First-principles data

| compound | space group | theory | G-modulus [GPa] | elastic modulus (E) [GPa] | Poisson's ratio | ρ [g/cm^3] | bulk modulus −V(∂P/∂V) [GPa] | elastic anisotropy index Aᵁ |
|---|---|---|---|---|---|---|---|---|
| Bi4 Cu2 La1 O12 Sr3 | P1 | r²SCAN+rVV10 | 33.0 | 84.1 | 0.27 | 7.51 | 58.3 | 0.98 |
| Nb4 Rh1 W1 | P2/m | DFT-r2SCAN | 62.1 | 170 | 0.37 | 10.8 | 216 | 0.41 |
| La3AuS6 | P-1 | r²SCAN+rVV10 | 19.9 | 53.8 | 0.35 | 5.23 | 56.3 | 2.3 |
| O8 P2 Sr1 Zr1 | P-1 | DFT-r2SCAN | 47.2 | 116 | 0.23 | 3.91 | 65.0 | 0.93 |
| C1 Ga1 Nb1 Ti1 | P6_3mc | DFT-r2SCAN | 116 | 285 | 0.23 | 6.61 | 173 | 0.06 |
| F14 K5 V3 | Cccm | r²SCAN+U | 19.6 | 49.6 | 0.26 | 3.03 | 34.4 | 0.38 |
| rhombohedral cesium germanium bromide | R3m | r²SCAN+rVV10 | 9.8 | 24.0 | 0.23 | 4.24 | 14.4 | 0.90 |
| EuIrP | P213 | DFT-r2SCAN | 31.8 | 87.5 | 0.38 | 10.2 | 117 | 0.72 |